Simulation summary

formula	symmetry	functional	result	experimental value
thallium silver oxide (TlAgO<sub>2</sub>)	R-3m, rhombohedral	r2SCAN	mass density 8.78 g/cc; cohesive energy (E<sub>coh</sub>) 3.21 eV per atom; density of states at the Fermi level 0.126 per eV per atom	-
tantalum telluride (Ta<sub>2</sub>Te)	P4/nmm, tetragonal	r²SCAN+rVV10	mass density 12.58 g/cc; cohesive energy (E<sub>coh</sub>) 6.65 eV per atom; density of states at the Fermi level 0.82 per eV per atom	-
strontium ruthenium rhodium arsenide (SrRu<sub>3</sub>Rh<sub>3</sub>As<sub>4</sub>)	P-6m2, hexagonal	PBE	mass density 9.45 g/cc; cohesive energy (E<sub>coh</sub>) 5.13 eV per atom; density of states at the Fermi level 0.44 per eV per atom	-
cobalt iron aluminum oxide (CoFe<sub>3</sub>Al<sub>2</sub>O<sub>8</sub>)	Imm2, orthorhombic	r²SCAN+U	mass density 4.74 g/cc; energy relative to competing phases 25 meV per atom	-
barium iron titanium oxide (Ba<sub>2</sub>FeTiO<sub>6</sub>)	R-3m, rhombohedral	r²SCAN+U	mass density 5.86 g/cc; energy relative to competing phases -8 meV per atom	-
BaMgSi	P4/nmm	r2SCAN	mass density 3.71 g/cc; energy relative to competing phases -98 meV per atom; cohesive energy (E<sub>coh</sub>) 3.28 eV per atom; density of states at the Fermi level 0.08 per eV per atom	density 3.76 g/cm³ (anti-PbFCl type, from cell volume, X-ray)
rubidium potassium nickel phosphide (RbKNiP<sub>2</sub>)	Cmcm, orthorhombic	r2SCAN	mass density 3.23 g/cc; energy relative to competing phases -12 meV per atom; cohesive energy (E<sub>coh</sub>) 3.19 eV per atom	-
strontium copper arsenide (SrCu<sub>2</sub>As<sub>2</sub>)	I4/mmm, tetragonal	PBE	mass density 6.23 g/cc; energy relative to competing phases 17 meV per atom; cohesive energy (E<sub>coh</sub>) 3.43 eV per atom; density of states at the Fermi level 0.41 per eV per atom	-
B2 RhBe	-	r2SCAN	mass density 8.80 g/cc; cohesive energy (E<sub>coh</sub>) 5.25 eV per atom; density of states at the Fermi level 0.62 per eV per atom	density 9.036 g/cm³ (X-ray density)
manganese uranium oxide (MnU<sub>2</sub>O<sub>6</sub>)	I4/mmm, tetragonal	r²SCAN+U	mass density 9.42 g/cc	-
FeScO<sub>2</sub>(OH)<sub>2</sub>	Fdd2, orthorhombic	r2SCAN	mass density 3.90 g/cc; energy relative to competing phases 47 meV per atom; cohesive energy (E<sub>coh</sub>) 5.18 eV per atom	-
strontium ruthenium oxide (SrRu<sub>2</sub>O<sub>6</sub>)	P-31m, trigonal	r2SCAN	mass density 5.17 g/cc; energy relative to competing phases -48 meV per atom; cohesive energy (E<sub>coh</sub>) 5.16 eV per atom	-
Co2O(PO4)	Pnma	r²SCAN+U	mass density 4.42 g/cc; energy relative to competing phases 12 meV per atom	-
yttrium trichloride	R-3, rhombohedral	r²SCAN+D4	mass density 2.64 g/cc	YCl3 (monoclinic, C2/m): density 2.61 g/cm³ (298 K, X-ray density)
barium lanthanum bismuth oxide (Ba<sub>2</sub>LaBiO<sub>6</sub>)	R-3, rhombohedral	r2SCAN	mass density 6.99 g/cc; energy relative to competing phases -64 meV per atom; cohesive energy (E<sub>coh</sub>) 5.33 eV per atom	-
lithium manganese gallium germanide (LiMn<sub>6</sub>Ga<sub>2</sub>Ge<sub>4</sub>)	P6/mmm, hexagonal	PBE	mass density 6.77 g/cc; energy relative to competing phases 31 meV per atom; cohesive energy (E<sub>coh</sub>) 3.60 eV per atom; density of states at the Fermi level 0.48 per eV per atom	-